Formula	Symmetry	Functional	Result
orthorhombic zinc iron oxide (ZnFeO₂)	Pna2₁, No. 33	r2SCAN+U	magnetization M 0.00 μB/atom
Y6B	R-3m	r2SCAN meta-GGA	average volume per atom 28.6 Å³ per atom